Computed values

RuCl2(CO)3* → RuCl2(CO)2* + CO* on Ru(0001) precovered with 15.7 Zn atoms/nm², 1.02 nm² surface supercell / RPBE//rev-vdW-DF2 (remark: it may split as it lands) / reaction barrier measured from the adsorbed reactant 1.43 eV
*BHCl → *BCl + *H over Rh(100) / rev-vdW-DF2 (remark: this method missed its lab check; the saddle is mainly another motion than the bond's breaking) / reaction barrier measured from the adsorbed reactant 0.16 eV
reaction Mo(CH2CHCH2)Cp(CO)2* → Mo(CH2CHCH2)Cp(CO)* + CO* on Mo(110) precovered with 9.1 NH per nm², in-plane cell area 1.75 nm² / RPBE//rev-vdW-DF2 (remark: the layer has a lower arrangement that the search missed; the reactant is unbound in this method, so this means little) / reaction barrier measured from the adsorbed reactant 0.97 eV
dissociation of adsorbed CH<sub>3</sub>CH<sub>2</sub>OH to adsorbed CH<sub>2</sub>CH<sub>2</sub>OH and H on Ir(111) with 3.1 preadsorbed acetylacetonate ligands per nm², 1.61 nm² cell, acac: acetylacetonate / rev-vdW-DF2 (remark: this method missed its lab check on clean surfaces' barriers; the layer has a lower arrangement that the search missed; the layer rearranges into a higher form than its reference, and a lower one may exist; the search may have missed a lower arrangement of the layer) / reaction barrier measured from the adsorbed reactant 1.12 eV / E<sub>TS</sub> relative to the gas-phase reactant 0.64 eV
elementary step CH<sub>3</sub>N(CH<sub>3</sub>)CH<sub>2</sub>CHNCH<sub>3</sub>* + * → CH<sub>3</sub>N(CH<sub>3</sub>)CH<sub>2</sub>CHNCH<sub>2</sub>* + H* on NiAl(100) with Al termination / r2SCAN+rVV10//rev-vdW-DF2 (remark: the same calculation in rev-vdW-DF2 missed its lab check) / reaction barrier measured from the adsorbed reactant 0.71 eV / E<sub>TS</sub> relative to the gas-phase reactant -3.03 eV